DFT results

LiY2Ni2 (P4/mbm, #127)
functional: r²SCAN+rVV10
crystal density: 5.13 g/cm3
E_hull (compound itself excluded from the hull): 80 meV atom⁻¹
atomization energy per atom: 4.24 eV atom⁻¹
density of states at the Fermi level: 0.59 per eV per atom

ZnGaAsTe (Pmn21, #31)
functional: DD-r²SCANH with spin-orbit coupling
calculated Eg: 1.4 eV

Pb3IF5 (Cmcm, #63)
functional: PBE
ΔHf: -2.0 eV atom⁻¹

AlCrN2 (R-3m, #166)
functional: HSE06
calculated Eg: 3.5 eV